DFT results

Calculations on SnGeSi2O8 (space group Pm) (superlattice with a 1 + 1 repeat) with HSE06@PBE yield a calculated E_gap of 4.22 eV.

Calculations on ordered Hf0.5Zr0.5Cl4 (space group P-1) (superlattice with a 2 + 2 repeat) with vdW-DF-cx yield a calculated E_gap of 3.50 eV.

Calculations on In3GaTe2SeS (space group P3m1) (2 + 2 superlattice) with rev-vdW-DF2 yield a calculated E_gap of 0.19 eV.

With PBEsol, we obtain for In2AlGaP4 (space group P-4m2) (superlattice with a 2 + 2 repeat) a calculated E_gap of 1.22 eV. Measurements on Al0.25Ga0.25In0.5P (alloy, F-43m) find a band gap of 2.25 eV (disordered alloy, at direct-indirect crossover composition).

With HSEsol, we obtain for ScGaInN3 (space group Pm) (superlattice with a 1 + 1 repeat) a calculated E_gap of 2.08 eV.

Calculations on a free-standing 2D crystal of ordered In0.5Ga0.5Se (bilayer, one layer rotated by 180°, Se at the hollow site) with PBE+D3(BJ) yield a calculated E_gap of 1.03 eV.

Calculations on GaBIn2P4 (space group P-4m2) (superlattice with a 1 + 1 repeat) with HSE06@PBE yield a calculated E_gap of 1.14 eV.

Calculations on InGaPAs (space group Pm) with PBEsol yield a calculated E_gap of 0.00 eV.

Calculations on LaYO3 (space group P3m1) (superlattice with a 3 + 3 repeat) with PBE yield a calculated E_gap of 3.99 eV.

Calculations on a free-standing 2D crystal of InGaSeTe (bilayer, one layer rotated by 180°, Te at the hollow site) with HSEsol yield a calculated E_gap of 1.54 eV.

Calculations on AlInGaP2As (space group Pmm2) (superlattice with a 1 + 1 repeat) with HSE06@PBE yield a calculated E_gap of 1.79 eV.

Calculations on Ta3Nb3As2P4 (space group Imm2) (superlattice with a 1 + 1 repeat) with PBEsol yield a calculated E_gap of 0.00 eV.